Crystal & Space group & System & Functional & Remark & Result \\
\hline
Mg5Se4S & Immm & F on S's site, in the growth that favours it most & r²SCAN with HSE06 band edges & further charges may be stable & E_f(q = +1, E_F = E_VBM) -1.08 eV; E_f(q = -1, E_F = E_VBM) 4.80 eV \\
Sr2ZnN2 & I4/mmm & N vacancy, in the growth that favours it most & r²SCAN with HSE06 band edges & further charges may be stable & E_f(q = +1, E_F = E_VBM) -1.02 eV; E_f(q = 0, E_F = E_VBM) 0.63 eV \\
RbH2PO3 & #14 & Rb vacancy, site 4e at 0.4 0.24 0.49, in equilibrium with the phases into which the crystal would decompose & r²SCAN with HSE06 band edges & further charges may be stable & E_f(q = 0, E_F = E_VBM) 2.97 eV; E_f(q = -1, E_F = E_VBM) 5.36 eV \\
SrCuSbOSe2 & #11 & Sb vacancy, in the growth that favours it most & r²SCAN with HSE06 band edges & further charges may be stable & E_f(q = +1, E_F = E_VBM) 2.02 eV; E_f(q = -1, E_F = E_VBM) 2.86 eV; E_f(q = -3, E_F = E_VBM) 4.33 eV \\